Computed values

[DFT (r2SCAN)] monoclinic zirconium(IV) oxide, (Si_Zr + Hf_Zr) complex, charge state 0 (remark: such values missed their lab check): O 1s E_B(defective) − E_B(pristine) in the initial-state picture for an atom 0.8 Å from the defect centre = 0.52 eV, O 1s E_B(defective) − E_B(pristine) in the initial-state picture for an atom 1.8 Å from the defect centre = -0.65 eV, O 1s E_B(defective) − E_B(pristine) in the initial-state picture for an atom 2.5 Å from the defect centre = 0.43 eV, O 1s E_B(defective) − E_B(pristine) in the initial-state picture for an atom 2.6 Å from the defect centre = -0.07 eV, O 1s E_B(defective) − E_B(pristine) in the initial-state picture for an atom 2.7 Å from the defect centre = -0.01 eV, O 1s E_B(defective) − E_B(pristine) in the initial-state picture for an atom 2.8 Å from the defect centre = 0.44 eV
[DFT (r2SCAN)] α-quartz GeO2 (space group P3121), P on Ge's site next to a vacancy of Ge, charge -1 (remark: such values missed their lab check): O 1s E_B(defective) − E_B(pristine) in the initial-state picture for an atom 4.0 Å from the defect centre = -0.15 eV, O 1s E_B(defective) − E_B(pristine) in the initial-state picture for an atom 4.1 Å from the defect centre = -0.56 eV, Ge 2p E_B(defective) − E_B(pristine) in the initial-state picture for an atom 4.1 Å from the defect centre = -0.59 eV, Ge 2p E_B(defective) − E_B(pristine) in the initial-state picture for an atom 4.6 Å from the defect centre = -0.16 eV, O 1s E_B(defective) − E_B(pristine) in the initial-state picture for an atom 4.7 Å from the defect centre = -0.96 eV, Ge 2p E_B(defective) − E_B(pristine) in the initial-state picture for an atom 5.0 Å from the defect centre = -0.14 eV
[DFT (r2SCAN)] baddeleyite-type hafnium(IV) oxide, (Cu_i + Al_Hf) complex, charge state +2 (remark: such values missed their lab check): O 1s E_B(defective) − E_B(pristine) in the initial-state picture for an atom 1.4 Å from the defect centre = 1.66 eV, O 1s E_B(defective) − E_B(pristine) in the initial-state picture for an atom 1.6 Å from the defect centre = 1.67 eV, O 1s E_B(defective) − E_B(pristine) in the initial-state picture for an atom 1.9 Å from the defect centre = 0.21 eV, O 1s E_B(defective) − E_B(pristine) in the initial-state picture for an atom 2.6 Å from the defect centre = 0.29 eV, initial-state O 1s core-level binding energy shift relative to pristine bulk for an atom 2.8 Å from the defect center (3rd highest value among 3 inequivalent site types at that distance) = -0.35 eV, initial-state O 1s core-level binding energy shift relative to the pristine crystal for an atom 2.8 Å from the defect center (2nd highest value among 3 inequivalent site types at that distance) = 0.36 eV
[DFT (r2SCAN)] alpha-aluminum(III) oxide (space group #167), (La_Al + Cl_O) complex, charge state +1 (remark: such values missed their lab check): O 1s core-electron binding energy shift ΔCEBE referenced to defect-free bulk (initial-state model, mean of 2 atoms at a distance of 2.2 Å from the defect centre) = 0.10 eV, O 1s core-electron binding energy shift ΔCEBE referenced to defect-free bulk (initial-state model, mean of 2 atoms at a distance of 2.3 Å from the defect centre) = -0.04 eV, O 1s E_B(defective) − E_B(pristine) in the initial-state picture for an atom 2.7 Å from the defect centre = 0.55 eV, O 1s E_B(defective) − E_B(pristine) in the initial-state picture for an atom 3.2 Å from the defect centre = 0.03 eV, O 1s E_B(defective) − E_B(pristine) in the initial-state picture for an atom 3.3 Å from the defect centre = 0.77 eV, O 1s core-electron binding energy shift ΔCEBE referenced to defect-free bulk (initial-state model, mean of 2 atoms at a distance of 3.5 Å from the defect centre) = 0.33 eV
[DFT (r2SCAN)] periclase (magnesium monoxide), point defect Sc_Mg, charge state +1 (remark: such values missed their lab check): O 1s core-electron binding energy shift ΔCEBE referenced to defect-free bulk (initial-state model, mean of 6 atoms at a distance of 2.1 Å from the defect centre) = 0.90 eV
[DFT (r2SCAN)] zirconium(IV) silicate (space group #141), (H_i + F_O) complex, charge state 0 (remark: such values missed their lab check): O 1s E_B(defective) − E_B(pristine) in the initial-state picture for an atom 3.4 Å from the defect centre = -0.04 eV, O 1s E_B(defective) − E_B(pristine) in the initial-state picture for an atom 3.5 Å from the defect centre = -0.02 eV, O 1s E_B(defective) − E_B(pristine) in the initial-state picture for an atom 4.2 Å from the defect centre = 0.16 eV, O 1s E_B(defective) − E_B(pristine) in the initial-state picture for an atom 4.9 Å from the defect centre = -0.16 eV